DFT results

crystal  symmetry  system  theory  remark  result
trigonal In2CuAu3Sn3(11-20) slab  P3m1  slab thickness = 9.2 Å  r²SCAN  -  calculated electronic band gap 0.00 eV
monoclinic InGaAl3As5  Cm  -  GGA-PBEsol  -  incompressibility 68 GPa
orthorhombic Pb4S2SeTe  Pmm2  point defect I_Te, 1 of 4 replaced  r²SCAN  doubtful  energy of substitution 0.04 eV
monoclinic Ge2ZrF8  C2/m  atomically thin sheet, 2L  vdW-DF2  -  CBM depth below vacuum 3.03 eV
monoclinic Sr5N2S2(0 1 0) slab  C2/m  slab thickness = 4.9 Å  HISS  -  CBM depth below vacuum 1.87 eV
In7As3Sb4  Cm  neutral In-on-As antisite (site 2 of 3), 42-atom cell  HSE  -  calculated HOMO-LUMO gap 0.000 eV
orthorhombic Co2NiCuAl4  Amm2  -  GGA-PBEsol  -  N(E) within ~0.4 eV of E_F 0.499 states/eV per atom
tetragonal CdHgZn2S4  P-42m  point defect Al_Zn, 1 of 8 replaced  PET-OMat-S (machine-learned potential)  -  energy of substitution -0.46 eV
tetragonal Y2SiS  I41/amd  -  GGA-PBEsol  -  elastic constant C33 200.5 GPa; elastic constant C44 33.92 GPa; Hill-averaged Poisson ratio 0.238; polycrystalline longitudinal sound velocity 5.854 km/s; transverse wave speed c_T in a polycrystalline solid 3.434 km/s; θ_D from elastic constants 403.1 K
TaPt  P4/nmm  Pd substituting for Pt, 1 in 16  HSE  doubtful: it includes the strain energy of another functional's geometry  energy of substitution 0.48 eV
CaPtAs  Pmc21  (110) surface, 7.8 Å film  EV93  -  ionisation energy 3.11 eV
rhombohedral MgIn2SnO6  R3  neutral point defect Mg_Sn, 40 atoms/cell  MS-B86bl  -  total spin magnetic moment of the cell 2 Bohr magnetons; maximum local spin moment 0.282 Bohr magnetons